{"formula": "rock-salt AgCl", "sg": "Fm-3m", "case": "ion: Ag, by: vacancy, directions: 1", "xc": "r²SCAN+rVV10 (on a learned potential's structures, which DFT didn't relax again where its forces were small, with any size correction from that potential's own relaxations)", "migration barrier for vacancy-mediated Ag diffusion [eV]": 0.28}